Simulation summary

| compound | space group | theory | theoretical band gap with spin-orbit coupling [eV] |
|---|---|---|---|
| hexagonal Nb2Te3Se | P-6m2, hexagonal | r2SCAN+rVV10 | 0.00 |
| tetragonal Ag2CuPTe4 | I-4, tetragonal | r2SCAN+rVV10 | 0.00 |
| hexagonal Sc-Ag-Sn compound ScAgSn | P-62m, hexagonal | r2SCAN meta-GGA | 0.00 |
| monoclinic BiSn3S6 (bismuth tin sulfide) | P2_1/m, monoclinic | HSE06 hybrid DFT | 0.00 |
| Ca2Pt4AlGe3 | P-4m2 | r2SCAN meta-GGA | 0.00 |
| orthorhombic Sr-Pd-Sn compound SrPd3Sn | Imma, orthorhombic | r2SCAN meta-GGA | 0.00 |
| rhombohedral Rb4KTl3Br8 (rubidium potassium thallium bromide) | R-3m, rhombohedral | r2SCAN+rVV10 | 3.61 |
| orthorhombic CsNpTiTe5 (cesium neptunium titanium telluride) | Pmma, orthorhombic | r2SCAN+rVV10 | 0.00 |
| InGaTe | P3m1 | HSE06 hybrid DFT | 0.00 |
| tetragonal Mg4PbSi (magnesium lead silicide) | P4/mmm, tetragonal | HSE06 hybrid DFT | 0.00 |
| Y4RuPt3 | P4/mmm | r2SCAN meta-GGA | 0.00 |
| hexagonal Ti2CTe | P6_3/mmc, hexagonal | r2SCAN meta-GGA | 0.00 |
| orthorhombic Ca-Zn-Sn compound Ca3Zn2Sn | Cmmm, orthorhombic | r2SCAN meta-GGA | 0.00 |
| tetragonal CaCoIrGe2 (calcium cobalt iridium germanide) | I-4m2, tetragonal | r2SCAN meta-GGA | 0.00 |
| rhombohedral Ca4CePa3N8 (calcium cerium protactinium nitride) | R-3m, rhombohedral | r2SCAN meta-GGA | 0.00 |
| tetragonal Y-Cu-Au compound Y2CuAu3 | P4mm, tetragonal | r2SCAN meta-GGA | 0.00 |
| tetragonal La2Pt4InSb3 (lanthanum platinum indium antimonide) | P-4m2, tetragonal | r2SCAN meta-GGA | 0.00 |
| orthorhombic La-Pt-Ag-Al compound LaPtAgAl5 | Imm2, orthorhombic | r2SCAN meta-GGA | 0.00 |
| tetragonal MgPt5Te (magnesium platinum telluride) | P4/mmm, tetragonal | r2SCAN meta-GGA | 0.00 |
| tetragonal Mg30CdZnO32 (magnesium cadmium zinc oxide) | P4/mmm, tetragonal | HSE06 hybrid DFT | 5.30 |
| rhombohedral Y8P3Te4S | R-3m, rhombohedral | r2SCAN+rVV10 | 0.00 |
| K2Mg5Sn3 | I4/mmm | HSE06 hybrid DFT | 0.00 |
| Yb6Cl13 | C2/c | r2SCAN meta-GGA | 0.00 |
| orthorhombic Sc-Ru-Bi compound Sc8RuBi2 | Immm, orthorhombic | r2SCAN meta-GGA | 0.00 |
| monoclinic Ca-Y-Sc-Bi compound CaY2ScBi4 | P2/m, monoclinic | r2SCAN+rVV10 | 0.00 |
| monoclinic Ba6Pt3Sb (barium platinum antimonide) | P2_1/m, monoclinic | HSE06 hybrid DFT | 0.00 |
| orthorhombic CoSnS (cobalt tin sulfide) | Pmn2_1, orthorhombic | HSE06 hybrid DFT | 0.00 |
| tetragonal Hf-Zr-Al compound Hf2ZrAl | P4/mmm, tetragonal | r2SCAN meta-GGA | 0.00 |
| monoclinic HfTi2Pd4As4 (hafnium titanium palladium arsenide) | Pm, monoclinic | HSE06 hybrid DFT | 0.00 |
| hexagonal Ti-Rh-Ir-Ga compound Ti3RhIr2Ga3 | P-62m, hexagonal | r2SCAN meta-GGA | 0.00 |
| orthorhombic Au14GaGe (gold gallium germanide) | Amm2, orthorhombic | r2SCAN meta-GGA | 0.00 |
| SrLaPtAu | Amm2 | r2SCAN meta-GGA | 0.00 |